DFT-PBE predicts that Hf3ZrC2Si2 (Pm) (remark: doubtful: it includes the strain energy of another functional's geometry) has a mixing energy relative to Zr2CSi and Hf2CSi in the Pmc21 structure of -7.773 meV/atom.
DFT-PBE predicts that HfZr3C2Si2 (Pm) (remark: doubtful: it includes the strain energy of another functional's geometry) has a mixing energy relative to Zr2CSi and Hf2CSi in the Pmc21 structure of -5.322 meV/atom.